- MgCdTe2 [P-4m2], electrons: HSE06+SOC S (300 K, doping 1e+18 cm⁻³) -255 μV/K, S (300 K, doping 1e+19 cm⁻³) -95 μV/K, S (300 K, doping 1e+20 cm⁻³) -25 μV/K
- monoclinic Y₄Te₂SeS₄ [C2/m], at 600 K: r²SCAN+rVV10 lattice thermal conductivity (κl) along [100] 1.5 W m⁻¹ K⁻¹, lattice thermal conductivity along the b axis 1.4 W m⁻¹ K⁻¹, LTC along the c-axis 1.5 W m⁻¹ K⁻¹
- monoclinic Al(OH)₂Br·2H₂O [C2/c], holes: HSE06+SOC (remark: The holes are so heavy that they may hop rather than move in bands, which the calculation assumes) (S²σ/τ)_max at T = 300 K 3.6 ×10¹⁰ W/(m K² s), (S²σ/τ)_max at T = 600 K 4.4 ×10¹⁰ W/(m K² s), (S²σ/τ)_max at T = 900 K 4.3 ×10¹⁰ W/(m K² s)
- Sr2TaN3 [C2/c]: r2SCAN ion-clamped dielectric constant 5.30, ionic dielectric constant 8.83, n 2.30, optical anisotropy Δn 0.064, below-bandgap Fresnel reflectance 0.155, electronic polarizability 15.0 Å³ per formula unit
- tetragonal In₂CdSe₄ [I4̄2m]: r2SCAN temperature coefficient of the valence band edge at 300 K (fixed lattice) 0.25 meV/K, shift of the valence band top due to zero-point vibrations in a fixed cell 34 meV, VBM renormalization at 300 K without thermal expansion 92 meV
- scheelite-type WBaO₄, at 300 K: r2SCAN Λ_median of heat-carrying phonons 20 nm, median group velocity of heat-carrying phonons 1.9 km/s, median heat-carrier lifetime 9.2 ps
- Ba2FeGe2O7 [P-421m]: r²SCAN+U square root of the c-axis mean-square displacement (MSD) of O at 298 K 0.099 angstrom, square root of the mean-square displacement (MSD) of O along an axis normal to c at 298 K 0.117 angstrom
- ZrNiGe [Pnma]: r2SCAN mean on-site force constant Φii of Zr 180 N/m, mean on-site force constant Φii of Ni 114 N/m, mean on-site force constant Φii of Ge 192 N/m